First-principles data

Task: estimate the ωB97M-V//r2SCAN+rVV10 result for the reaction Hf* + 4 F* + 3 SiI4(g) → Hf vacancy + HfFI3(g) + 3 SiFI3(g) at a top Hf atom (originally bonded to 5 F and 1 O) on amorphous HfO2 with 6.7 F per nm² (1.19 nm² cell) (remark: r2SCAN+rVV10 missed its lab check on which materials etch; one patch of a glass that a learned potential made; the surface is metastable, as it has a lower form).
Answer: total reaction energy per atom removed 3.78 eV

Q: What does r2SCAN-D4//ωB97X-D3(BJ) give for the ionizing collision of an electron with a free MgBr2 molecule producing MgBr + Br⁺ + 2e (remark: not checked against measurements)?
A: The thermodynamic energy threshold E_thr at 0 K is 15.89 eV.

Task: estimate the r2SCAN+rVV10 result for H2 adsorbed on NH2/NH-terminated a-Si3N4 (4.3 and 4.3 groups/nm², respectively) following N–H* + MoOF4(g) → N–MoOF3* + HF(g) (simulation cell cross-section 1.16 nm²) (remark: one patch of a glass that a learned potential made; the slab has a lower form).
Answer: shortest hydrogen–fluorine distance, from the molecule to the surface 2.53 Å and net QTAIM (Bader) charge of the adsorbed species 0.00 e

Q: What does RPBE on r2SCAN+rVV10 geometries give for isolated Ta atom on defective free-standing ML 1T-PtS2 (one V_S, upper S sublayer) (remark: not checked against measurements; may not be converged; a trap on the path costs more to leave; from below, a trap on the path costs more to leave; assumes that the spin changes freely)?
A: The E_b(top→bottom) through the sheet, referenced to the landing site is 3.69 eV and the energy barrier for penetration through the sheet from below, measured from the landing site is 0.05 eV.

Q: What does RPBE on rescaled r2SCAN geometries give for interstitial O in RhSi (space group Pnma) (under 1 bar of O2, if no compound forms) (remark: not checked against measurements)?
A: The common logarithm of the equilibrium O-to-host atom ratio in solid solution at 100 °C is -14.0, the common logarithm of the equilibrium O-to-host atom ratio in solid solution at 400 °C is -10.0 and the common logarithm of the equilibrium O-to-host atom ratio in solid solution at 800 °C is -8.0.

Q: What does transition-state theory on rev-vdW-DF2//r2SCAN+rVV10 give for the reaction Ru(tmm)(CO)3 → Ru(tmm)(CO)2* + CO (Ru(tmm)(CO)3 = tricarbonyl(trimethylenemethane)ruthenium) at a full inhibitor layer of (dimethylamino)trimethylsilane (bound by SiMe3(NMe2) + H* → SiC3H9* + C2H7N; 2.7 per nm²) on Mo native oxide, modeled as a-MoO3 with 4.1 OH/nm² (at a gas pressure of 10 Pa, in a 1.46 nm² simulation cell) (remark: not checked against measurements; one patch of a glass that a learned potential made; with estimated vibrations)?
A: The log10 of the net rate per site in s⁻¹ at 150 °C, ignoring competing reactions is -20.3, the log10 of the net rate per site in s⁻¹ at 250 °C, ignoring competing reactions is -16.5 and the log10 of the net rate per site in s⁻¹ at 350 °C, ignoring competing reactions is -13.9.

Q: What does PBEsol on r2SCAN geometries give for Al on N's site (2.0 Å into the monoclinic ZrO2(010) from the electrode's outer plane; nearest its centre are Al at 0.0 Å, O at 1.8 Å and O at 1.8 Å) in a stack of monoclinic ZrO2(010) slab contacted on both sides by TiN(001), with a surplus of 5.5 O atoms nm⁻² (remark: atoms' shifts narrowly missed their lab check; one small model of the interface; includes a wider rearrangement of the stack; atoms move off their sites)?
A: The Zr 3d ΔBE due to the defect (initial state, single atom, r = 2.9 Å from the defect centre) is 0.37 eV, the Ti 2p ΔBE due to the defect (initial state, single atom, r = 2.9 Å from the defect centre) is -0.18 eV, the Zr 3d ΔBE due to the defect (initial state, single atom, r = 3.0 Å from the defect centre) is 0.11 eV, the defect-induced initial-state Ti 2p binding-energy shift for one atom 3.1 Å from the defect center (3rd highest value among 3 site types at that distance) is -0.38 eV, the initial-state ΔBE(Ti 2p) due to the defect (single atom, 2nd highest ΔBE of 3 site types 3.1 Å from defect center) is -0.21 eV and the defect-induced Ti 2p core-level binding energy shift (initial-state approximation, single atom at 3.1 Å from the defect centre, highest-valued of 3 groups there) is -0.07 eV.

Q: What does scalar-relativistic r2SCAN give for a single gas-phase pair of neutral Si and Cl atoms (lowest-lying state found, classical elastic scattering, repulsive part of the interaction, Cl initially at rest, vs. Si lab kinetic energy) (remark: not checked against measurements)?
A: The −(1/N)(dE/dx)_n at E = 179 eV is 279 eV Å², the −(1/N)(dE/dx)_n at E = 538 eV is 444 eV Å², the −(1/N)(dE/dx)_n at E = 1792 eV is 658 eV Å² and the −(1/N)(dE/dx)_n at E = 5377 eV is 822 eV Å².

Q: What does r2SCAN+rVV10 give for tetrakis(dimethylamido)titanium adsorbed on a full inhibitor layer of butanethiol (bound by BuSH + OH* → C4H9S* + H2O; 2.7 per nm²) on amorphous TiO2 with 4.1 OH/nm² (simulation cell cross-section 1.46 nm²) (remark: not checked against measurements; one patch of a glass that a learned potential made)?
A: The adsorption energy for molecular (undissociated) adsorption, negative if favorable is -1.58 eV.

Q: What does r2SCAN on HSE06 geometries give for Cu on Zn's site next to F on O's site in wurtzite ZnO (space group P63mc) (charge +1, spin 1/2, about Cs symmetry, nucleus: F with 3 Zn at 2.10 to 2.12 Å, part of the defect, 2.48 Å from the atom with the most spin) (remark: in a test radical the isotropic part was over 25% off the all-electron value)?
A: The ¹⁹F isotropic hfc constant is -23.3 MHz and the ¹⁹F axial hyperfine parameter (A∥ − a_iso)/2 is 2.50 MHz.

Q: What does transition-state theory on rev-vdW-DF2//r2SCAN+rVV10 give for the reaction O-H* + MoO2Cl2 → O-MoO2Cl* + HCl at a full inhibitor layer of ethanethiol (bound by EtSH + OH* → C2H5S* + H2O; 4.5 per nm²) on amorphous Al2O3 with 7.2 OH per nm² (1.11 nm² cell, gas at 10 Pa) (remark: not checked against measurements; an unconfirmed saddle; one patch of a glass that a learned potential made; the slab has a lower form; with estimated vibrations)?
A: The log10(k/s⁻¹) from the adsorbed state at 400 °C is 2.4.

Q: What does HSE06 on r2SCAN geometries give for an O atom (neighbours Ga at 1.84 Å (which has 3 O), In at 2.09 Å (5 O), In at 2.27 Å (6 O); 2.98 Å from the defect) at an O vacancy (charge +1; the missing O was bonded to 2 Ga and 1 Zn; nearest metals Ga at 1.8 Å, Ga at 1.9 Å, Zn at 2.1 Å, Ga at 3.2 Å and In at 3.5 Å) in amorphous oxide with a metal composition of In:Ga:Zn = 10:1:1 (remark: not checked against measurements; a learned potential made the glass; it may ionize in a larger cell; this form is never the stable one in HSE06)?
A: The ¹⁷O a_iso is -45.6 MHz, the smallest-magnitude principal value of the ¹⁷O hyperfine tensor is -33.3 MHz, the ¹⁷O hyperfine tensor eigenvalue of second-largest magnitude is -33.4 MHz and the ¹⁷O hyperfine principal value (largest in magnitude) is -70.1 MHz.

Q: What does DFT (r2SCAN) give for an O atom (bonded to 4 In; 3.24 Å from the defect) at an O vacancy holding one H (charge +1; as H on metal; the missing O was bonded to 2 In and 1 Zn; nearest metals In at 1.9 Å, In at 2.0 Å, In at 3.2 Å, Zn at 3.4 Å and In at 3.4 Å) in amorphous InGaZnO4 of low density (5.53 g/cm³) (remark: such values missed their lab check; a learned potential made the glass; includes a lasting rearrangement of the glass)?
A: The ¹⁷O NMR quadrupolar coupling parameter C_Q is 2.15 MHz and the quadrupolar asymmetry parameter η_Q is 0.33.

Q: What does CCSD(T)//ωB97X-D3(BJ) give for electron-impact ion-pair formation from gas-phase SbBr2(NH2) giving SbBr(NH2)⁺ and Br⁻ (remark: not checked against measurements)?
A: The thermodynamic energy threshold E_thr at 0 K is 6.81 eV.

Q: What does r2SCAN + transition-state theory with a kT/h prefactor give for silicon dangling bond with two Si neighbors and one O neighbor, near the interface of a HfO2/SiO2 bilayer on Si(001) (0.6 Å into the Si from interface 1, the upper (001) face of Si against SiO2, total charge 0, reaction: Si-H → bare Si + H in a nearby bond) (remark: one path at one site in one model; the same calculation in HSE06 missed its lab check)?
A: The log₁₀ of the forward reaction rate (s⁻¹) including zero-point energy at 125 °C is -24.4 and the log₁₀ of the forward reaction rate (s⁻¹) including zero-point energy at 400 °C is -8.9.

Task: estimate the DFT (PBEsol) result for monoclinic HfO2, space group P21/c, doped with yttrium (6.25% of cation sites) and containing 1.56% compensating oxygen vacancies (epitaxially strained to the (001) plane of the polar phase at -2% biaxial strain, in its own lowest-energy orientation, single Hf30Y2O63 SQS) (remark: not checked against measurements).
Answer: mean strain-clamped static permittivity, electronic plus ionic 17.2, zero-frequency out-of-plane permittivity, strain-clamped, with the long axis along the film normal and an in-plane twofold axis 15.0, mean electronic dielectric constant 4.93, smallest principal static relative permittivity, strain-clamped 14.6, intermediate principal value of the clamped static dielectric tensor 18.1 and highest principal static k value at fixed strain 19.0

Q: What does LAK ΔSCF on r2SCAN geometries give for an O atom (neighbours Ga at 1.86 Å (which has 4 O), Ga at 1.87 Å (5 O), Ga at 1.90 Å (4 O); 2.49 Å from the defect) at an O vacancy holding one H (charge +1; as H on metal; the missing O was bonded to 3 Ga; nearest metals Ga at 1.8 Å, Ga at 2.2 Å, Ga at 2.3 Å, Ga at 2.8 Å and Ga at 3.4 Å) in amorphous In-Ga oxide (In:Ga = 1:5) (remark: not checked against measurements; a learned potential made the glass; without the cell's charged background, about 0.2 eV higher per unit of positive charge)?
A: The O 1s core-level shift (CLS) from the mean O binding energy in the pristine film is 0.38 eV.

Task: estimate the a collision-limit estimate on ωB97M(2)//PBE0-D3(BJ) result for the gas-phase reaction NiCl2(PMe3)2 → NiCl2(PMe3) + PMe3 (remark: not checked against measurements; far from the other functionals; a ground state's spin is unsure).
Answer: log₁₀ of the upper-bound high-pressure-limit rate coefficient in s⁻¹ at 200 °C -3.5, log₁₀ of the upper-bound high-pressure-limit rate coefficient in s⁻¹ at 300 °C 0.7 and log₁₀ of the upper-bound high-pressure-limit rate coefficient in s⁻¹ at 400 °C 3.6

Q: What does harmonic transition-state theory on RPBE//rev-vdW-DF2 give for the reaction Ru(acac)3* → Ru(CH3C(O)CHC(CH2)O)(acac)2* + H* on Ru(0001) precovered with 3.8 NH per nm² (1.59 nm² cell, acac: acetylacetonate) (remark: any barrier to entering the layer is left out; may be too fast, as any rise to the separated fragments isn't counted)?
A: The log10 γ (reaction probability per gas-phase collision with the surface, no blocking by the layer, 300 °C) is -29.4.

Task: estimate the ωB97M-V/SMD//B3LYP-D4 result for the first transition state in the aqueous cleavage of the Ge-H bond of Ge(GeH3)F2-H (a cluster model of germanium) by HF (3 further explicit waters, etchant at 1 mol/L, associative path; at this point: Ge-F forms and H transfer).
Answer: WBI of the Ge–H bond to the leaving group 0.91, intrinsic atomic orbital (IAO) charge on the Ge center 1.13 e, IAO atomic charge on the departing H atom -0.09 e and bond order (Wiberg) of the nascent Ge–F bond 0.19

Task: estimate the r2SCAN+rVV10 result for Sc-doped antipolar orthorhombic Pbca HfO2 with 18.8% Sc on the cation sites and 4.69% charge-compensating O vacancies on the O sites (zero pressure, one Hf26Sc6O61 SQS) (remark: not checked against measurements; the polar phase is strongly distorted; a more distorted form of the stress-free polar phase is lower).
Answer: total energy relative to the ferroelectric orthorhombic phase (Pca21) -13.3 meV per formula unit

Q: What does HSE06 on r2SCAN geometries give for a Zn atom (neighbours O at 1.94, 1.95, 1.98 and 2.02 Å; nearest metal Zn at 2.90 Å; 4.73 Å from the defect) at an O vacancy holding one H (charge 0; as H on metal; the missing O was bonded to 1 Ga and 3 Zn; nearest metals Ga at 1.6 Å, Zn at 2.0 Å, Zn at 2.1 Å, Zn at 2.8 Å and Ga at 3.2 Å) in amorphous Ga-Zn oxide (Ga:Zn = 1:5) (remark: not checked against measurements; a learned potential made the glass; the isotropic part lacks core polarization; this form is never the stable one in HSE06)?
A: The ⁶⁷Zn Fermi contact coupling constant is 7.3 MHz, the ⁶⁷Zn hyperfine coupling A_xx (smallest-magnitude principal value) is 6.8 MHz, the ⁶⁷Zn hyperfine coupling A_yy (intermediate-magnitude principal value) is 7.0 MHz and the largest-magnitude principal value of the ⁶⁷Zn hyperfine tensor is 8.1 MHz.

Task: estimate the DFT (r2SCAN) result for an O atom (neighbours Ga at 1.87 Å (which has 4 O), Zn at 1.97 Å (2 O), Zn at 1.99 Å (4 O), Zn at 2.17 Å (4 O); 2.87 Å from the defect) at an O vacancy (charge +1; the missing O was bonded to 1 Ga and 2 Zn; nearest metals Zn at 1.5 Å, Ga at 2.0 Å, Zn at 2.8 Å, Ga at 3.0 Å and Zn at 3.1 Å) in Ga-Zn-O in the amorphous phase (Ga:Zn at. ratio 2:1) (remark: not checked against measurements; a learned potential made the glass; this form is never the stable one in HSE06).
Answer: ¹⁷O a_iso -68.2 MHz, smallest-magnitude principal value of the ¹⁷O hyperfine tensor -57.0 MHz, ¹⁷O hyperfine tensor eigenvalue of second-largest magnitude -57.3 MHz and ¹⁷O hyperfine principal value (largest in magnitude) -90.3 MHz

Task: estimate the r2SCAN on RPBE geometries result for interstitial sulfur at the basal-plane ⟨a⟩-type edge dislocation in Co (space group P63/mmc, no. 194) (dislocation with 1/3⟨11-20⟩ Burgers vector on the (0001) slip plane, line parallel to ⟨1-100⟩, supercell length 8.7 Å per defect along the line) (remark: this method missed its lab check in other metals; relaxed with another moment than this method's; this method wrongly puts fcc cobalt below hcp).
Answer: dislocation binding energy E_b (E_b > 0 means attraction) 1.26 eV